DFT results

r2SCAN+rVV10 with HSE06 band edges gives PbFCl-type NdOCl(001) on a tetragonal Bi₂O₂Se(103) substrate (remark: 4f levels left out) a hole barrier from NdOCl into Bi₂O₂Se of -1.99 eV and an electron barrier from Bi₂O₂Se into NdOCl of 3.00 eV.
DFT (r2SCAN) gives amorphous SiO₂/HfO₂ with a mixed-oxide dipole layer (75% Al, 25% Li) (remark: a learned potential made the glass) a shift in threshold voltage of -0.305 V, an added stack thickness Δt of 1.71 Å and an E_form per cation w.r.t. crystalline oxide of 0.086 eV.
a dielectric-dependent hybrid + SOC gives a SrSnO₃/KNbO₃ heterostructure (substrate: SrSnO₃(001)) (remark: this method failed a lab check: barrier for electrons) an electron barrier from SrSnO₃ into KNbO₃ of -0.751 eV.
r2SCAN with HSE06 band edges gives NiSi2 on In2AsP(110) (remark: this method failed a lab check: a barrier's change between two contacts on one III–V crystal; this method failed a lab check: a barrier's change between two nitrides or other such compounds on Si or Ge) an n-type Schottky barrier height of -0.0975 eV and a p-type Schottky barrier height of 0.848 eV.
r2SCAN+rVV10 with HSE06 band edges gives cubic SrTe(100) on a tetragonal Sr₄P₂O(001) substrate a hole barrier from SrTe into Sr₄P₂O of 0.0168 eV and an electron barrier from Sr₄P₂O into SrTe of 0.309 eV.
r2SCAN+rVV10 with HSE06 band edges gives cubic CdSe(110) on a cubic PbSe(110) substrate, lattice match 3 a hole barrier from CdSe into PbSe of -1.02 eV and an electron barrier from PbSe into CdSe of 0.0622 eV.
r2SCAN+rVV10 gives BaCd2P2 in P-3m1 a ρ_calc of 5.56 g/cc, a formation energy with respect to competing phases of -85 meV/atom and a cohesive energy of the solid of 3.15 eV per atom.
r2SCAN+rVV10 with HSE06 band edges gives Pnma Sb2S3(100) on Pnma Sb2Se3(100) a hole barrier from Sb₂S₃ into Sb₂Se₃ of -0.270 eV and an electron barrier from Sb₂Se₃ into Sb₂S₃ of 0.174 eV.
r2SCAN+rVV10 predicts that P6/mmm LaZn5(0001) on Fm-3m Cu(100), fit 3 has a W_sep of 3.01 J/m^2, a shortest interatomic distance across the interface of 2.33 Å and a CPD of 0.211 eV.
r2SCAN+rVV10 with HSE06 band edges gives cubic BaSe(100) on a cubic Si(111) substrate a hole barrier from BaSe into Si of -1.66 eV and an electron barrier from Si into BaSe of -0.108 eV.
r2SCAN+rVV10 with HSE06 band edges predicts that cubic CuI(100) on a CsCl-type TlCl(100) substrate, lattice match 2 has a hole barrier from CuI into TlCl of -0.636 eV and an electron barrier from TlCl into CuI of -0.346 eV.
r2SCAN+rVV10 predicts that ε-GaSe(0001) grown on orthorhombic BaPdS₂(010), lattice match 2 has a W_sep of 0.311 J/m^2, a shortest interatomic distance across the interface of 3.33 Å and an interface dipole potential step ΔV of 0.582 eV.
r2SCAN+rVV10 with HSE06 band edges predicts that a monoclinic TaS₃(101̄)/hexagonal ZnO(101̄0) stack (remark: this method failed a lab check: a barrier's change between two metals on one substrate) has an n-type Schottky barrier height of 0.707 eV and a p-type Schottky barrier height of 1.81 eV.
r2SCAN+rVV10 gives cubic BaNbO₃(110) grown on cubic HfB₁₂(110) a W_sep of 2.71 J/m^2, a shortest interatomic distance across the interface of 1.41 Å and a CPD of -2.50 eV.
r2SCAN+rVV10 gives hexagonal Ti(0001) grown on cubic ZnS(111)B, lattice match 3 a shortest interatomic distance across the interface of 2.41 Å and an interface dipole potential step ΔV of -0.565 eV.
r2SCAN+rVV10 gives Im-3m Fe(100) on Fm-3m SrO(100), fit 2 a shortest interatomic distance across the interface of 2.01 Å and an interface dipole potential step ΔV of 2.43 eV.